[HSE06] NbWS2Te2, neutral tungsten monovacancy in a sheet, 36-atom cell, from the pure elements (remark: doubtful: it includes the strain energy of another functional's geometry): E_form = 3.3 eV
[PBEsol] Ti2Pt9Ge (P4/mmm), neutral titanium-on-platinum antisite (site 2 of 4), 24-atom cell, from the pure elements: E_form = 0.0 eV
[PBEsol] CaScPt2Al (I-4m2), neutral aluminum monovacancy, 45-atom cell, from the pure elements: E_form = 2.1 eV
[PET-OMat-S (machine-learned potential)] Sr2AuZn4Sn3 (P-4m2), neutral Sn vacancy (4-fold site), 30-atom cell, from the pure elements: E_form = 1.0 eV
[HSE06] RhIn5 (I4/mcm), neutral indium monovacancy (9-fold site), 24-atom cell, In-rich (remark: doubtful: it includes the strain energy of another functional's geometry): E_form = 0.3 eV
[PBEsol] YNi4In (F-43m), neutral yttrium monovacancy, 24-atom cell, from the pure elements: E_form = 3.1 eV
[PBEsol] Ir3Cu (C2/m), neutral carbon at an interstitial site, 36-atom cell, Ir-rich: E_form = 1.8 eV
[r2SCAN] Au4GeBi2 (P21/m), neutral interstitial germanium, 28-atom cell, from the pure elements (remark: doubtful: it includes the strain energy of another functional's geometry): E_form = 1.1 eV
[PBEsol] ordered In0.5Ga0.25Al0.25Te (I-42m), neutral interstitial gallium, 32-atom cell, from the pure elements: E_form = 0.6 eV
[HSE06] La2Pd4InAl3 (C222), neutral Pd vacancy (site 2 of 3), 30-atom cell, from the pure elements (remark: doubtful: it includes the strain energy of another functional's geometry): E_form = 1.9 eV
[SevenNet-l3i5 (machine-learned potential)] ordered Ga0.2Al0.8N (Cm), neutral fluorine at an interstitial site, 50-atom cell, from the pure elements: E_form = 0.4 eV
[PET-MAD-S 1.6 (machine-learned potential)] Nb2Si3C5 (P3m1), neutral carbon monovacancy (site 1 of 5), 40-atom cell, from the pure elements: E_form = 3.2 eV
[HSE06] ordered AlAs0.5Sb0.5 (Cm), neutral aluminum monovacancy (next to 2 Al, 4 As and 2 Sb), 32-atom cell, from the pure elements (remark: doubtful: it includes the strain energy of another functional's geometry): E_form = 1.0 eV
[r²SCAN+D3(BJ)-ATM] HfTi5C3 (C2/m), neutral carbon monovacancy (site 1 of 4), 36-atom cell, from the pure elements: E_form = 2.6 eV
[N12] KHBr2 (P63/mmc), neutral hydrogen monovacancy, 32-atom cell, from the pure elements (remark: doubtful: it includes the strain energy of another functional's geometry): E_form = 1.1 eV
[PET-OMAD-S (machine-learned potential)] ordered In0.25Ga0.75As0.5Sb0.5 (C2), neutral indium monovacancy, 32-atom cell, from the pure elements: E_form = 2.2 eV